DFT results

crystal  system  functional  remark  result
amorphous ternary oxide containing indium and gallium in a mole ratio of 3 to 1  In atom (with a share of the trapped electrons; neighbours O at 2.07, 2.22 and 2.33 Å; nearest metal In at 3.06 Å; 4.11 Å from the defect) at interstitial H (charge -1; as a hydroxyl; nearest metals In at 2.3 Å, In at 2.4 Å, In at 2.7 Å, In at 2.9 Å and In at 2.9 Å)  DFT-r2SCAN  such values missed their lab check, which had only other elements; a learned potential made the glass; metals trap two of the electrons, and in HSE06 such forms are almost never as stable as charge +1  quadrupole coupling C_Q of ¹¹⁵In -355 MHz; field-gradient asymmetry η 0.48
amorphous ternary oxide containing indium and gallium in a mole ratio of 1 to 2  In atom (with a share of the trapped electrons; neighbours O at 2.11, 2.32, 2.35, 2.39 and 2.44 Å; nearest metal In at 2.86 Å; 2.84 Å from the defect) at interstitial H (charge -1; as a hydroxyl; nearest metals Ga at 2.5 Å, Ga at 2.5 Å, Ga at 2.5 Å, Ga at 2.6 Å and In at 2.8 Å)  LAK on r2SCAN geometries  such values missed their lab check, which had only other elements; a learned potential made the glass; metals trap two of the electrons, and in HSE06 such forms are almost never as stable as charge +1; includes a lasting rearrangement of the glass  quadrupole coupling C_Q of ¹¹⁵In -357 MHz; field-gradient asymmetry η 0.36
amorphous In-Zn oxide (In:Zn = 1:1)  In atom (bonded to 5 O; 3.80 Å from the defect) at an O vacancy (charge +2; the missing O was bonded to 1 In and 3 Zn; nearest metals In at 1.9 Å, Zn at 2.2 Å, Zn at 2.6 Å, Zn at 3.0 Å and Zn at 3.3 Å)  DFT-r2SCAN  such values missed their lab check, which had only other elements; a learned potential made the glass; includes a lasting rearrangement of the glass; the sign means little, as η is near 1  quadrupole coupling C_Q of ¹¹⁵In -235 MHz; field-gradient asymmetry η 0.93
In-Ga-Zn oxide (amorphous, 3:2:1 metal atomic ratio)  In atom (with a share of the trapped electrons; neighbours O at 2.15, 2.24 and 2.32 Å; nearest metal Ga at 2.67 Å; 4.01 Å from the defect) at interstitial H (charge -1; as a hydroxyl; nearest metals Ga at 2.4 Å, In at 2.7 Å, Ga at 2.8 Å, Ga at 3.0 Å and Ga at 3.0 Å)  LAK on r2SCAN geometries  such values missed their lab check, which had only other elements; a learned potential made the glass; metals trap two of the electrons, and in HSE06 such forms are almost never as stable as charge +1  quadrupole coupling C_Q of ¹¹⁵In -434 MHz; field-gradient asymmetry η 0.46
In-Ga-Zn oxide (amorphous, 3:1:1 metal atomic ratio)  In atom (bonded to 6 O at 2.03 to 2.64 Å), defect-free, quenched sample 7  HSE06 on r2SCAN geometries  such values missed their lab check, which had only other elements; a learned potential made the glass  quadrupole coupling C_Q of ¹¹⁵In 215 MHz
non-crystalline In2O3  In atom (bonded to 6 O at 2.01 to 2.48 Å), defect-free, quenched sample 7  HSE06 on r2SCAN geometries  such values missed their lab check, which had only other elements; a learned potential made the glass  quadrupole coupling C_Q of ¹¹⁵In -201 MHz
amorphous In-Ga-Zn oxide (In:Ga:Zn = 2:1:1)  In atom (bonded to 5 O; 2.69 Å from the defect) at interstitial H (charge -1; as H on metal; nearest metals In at 1.8 Å, In at 2.7 Å, Zn at 2.8 Å, Zn at 2.9 Å and Zn at 3.5 Å)  HSE06 on r2SCAN geometries  such values missed their lab check, which had only other elements; a learned potential made the glass; usually not the lowest form at this charge  quadrupole coupling C_Q of ¹¹⁵In -334 MHz
amorphous ternary oxide containing indium and gallium in a mole ratio of 1 to 5  In atom (bonded to 6 O at 2.08 to 2.23 Å), defect-free, quenched sample 4  HSE06 on r2SCAN geometries  such values missed their lab check, which had only other elements; a learned potential made the glass  quadrupole coupling C_Q of ¹¹⁵In 163 MHz
amorphous In-Ga oxide (In:Ga = 2:1)  In atom (bonded to 6 O; 3.39 Å from the defect) at an O vacancy (charge +2; the missing O was bonded to 2 In and 1 Ga; nearest metals Ga at 2.0 Å, In at 2.0 Å, In at 2.5 Å, In at 3.4 Å and In at 3.4 Å)  HSE06 on r2SCAN geometries  such values missed their lab check, which had only other elements; a learned potential made the glass  quadrupole coupling C_Q of ¹¹⁵In 92 MHz
amorphous ternary oxide containing indium and gallium in a mole ratio of 1 to 1  In atom (bonded to 4 O; 1.82 Å from the defect) at an O vacancy with one H 3.2 Å away (charge -1; as H on metal; the missing O was bonded to 3 In and 1 Ga; the metals nearest to the vacant site are Ga at 1.7 Å, In at 1.8 Å, In at 2.5 Å, Ga at 3.6 Å and Ga at 3.7 Å)  HSE06 on r2SCAN geometries  such values missed their lab check, which had only other elements; a learned potential made the glass; metals trap two of the electrons, and in HSE06 such forms are almost never as stable as charge +1  quadrupole coupling C_Q of ¹¹⁵In 315 MHz
amorphous In-Zn oxide (In:Zn = 2:1)  In atom (bonded to 5 O and 1 H; to 5 O without the defect; 2.04 Å from the defect) at an O vacancy holding one H (charge +1; as H on metal; the missing O was bonded to 3 In and 1 Zn; nearest metals Zn at 2.0 Å, In at 2.1 Å, In at 2.2 Å, In at 2.8 Å and In at 3.5 Å)  LAK on r2SCAN geometries  such values missed their lab check, which had only other elements; a learned potential made the glass  quadrupole coupling C_Q of ¹¹⁵In 155 MHz
InGaZnO4 (amorphous, quench rate = 3 K/ps)  In atom (bonded to 5 O at 2.09 to 2.20 Å), defect-free, quenched sample 6  HSE06 on r2SCAN geometries  such values missed their lab check, which had only other elements; a learned potential made the glass  quadrupole coupling C_Q of ¹¹⁵In 311 MHz
amorphous ternary oxide containing indium and zinc in a mole ratio of 5 to 1  In atom (bonded to 5 O; 3.84 Å from the defect) at an O vacancy holding one H (charge +1; as H on metal; the missing O was bonded to 1 In and 2 Zn; nearest metals Zn at 1.8 Å, Zn at 1.9 Å, In at 2.0 Å, In at 3.2 Å and In at 3.7 Å)  LAK on r2SCAN geometries  such values missed their lab check, which had only other elements; a learned potential made the glass  quadrupole coupling C_Q of ¹¹⁵In 191 MHz
In-Ga-Zn oxide (amorphous, 2:1:3 metal atomic ratio)  In atom (bonded to 5 O; 3.34 Å from the defect) at interstitial H (charge +1; as a hydroxyl; nearest metals Zn at 2.4 Å, In at 2.5 Å, Zn at 2.7 Å, In at 2.7 Å and Ga at 3.0 Å)  HSE06 on r2SCAN geometries  such values missed their lab check, which had only other elements; a learned potential made the glass; includes a lasting rearrangement of the glass  quadrupole coupling C_Q of ¹¹⁵In -171 MHz
In-Ga-Zn oxide (amorphous, 2:3:1 metal atomic ratio)  In atom (bonded to 5 O and 1 H; to 6 O without the defect; 2.11 Å from the defect) at an O vacancy holding two H (charge +2; as one H on metal and a hydroxyl; the missing O was bonded to 1 In and 2 Ga; nearest metals Ga at 1.9 Å, In at 2.1 Å, Ga at 2.5 Å, In at 3.1 Å and Ga at 3.5 Å)  DFT-r2SCAN  such values missed their lab check, which had only other elements; a learned potential made the glass  quadrupole coupling C_Q of ¹¹⁵In 237 MHz; field-gradient asymmetry η 0.32
amorphous In-Ga-Zn oxide (In:Ga:Zn = 5:1:6)  In atom (bonded to 6 O; 2.89 Å from the defect) at two interstitial H from a split H2 (charge 0; as one H on metal and a hydroxyl; the metals nearest to either H are Zn at 1.7 Å, Zn at 1.8 Å, In at 2.7 Å, Zn at 2.7 Å and Zn at 2.7 Å)  HSE06 on r2SCAN geometries  such values missed their lab check, which had only other elements; a learned potential made the glass  quadrupole coupling C_Q of ¹¹⁵In -145 MHz